r2SCAN+rVV10 predicts that the (110) Fr₅Br₂I₃ surface (C2/m) (20.3-Å-thick slab) (remark: doubtful: it includes the strain energy of another functional's geometry) has a specific surface energy of 0.24 J/m^2.

PBEsol gives niobium incorporated on the germanium sublattice in pyrite-type GeN₂ (substitution level 1/16) a total spin magnetic moment of the cell of 1 μB and a largest atomic spin magnetic moment of 0.494 μB.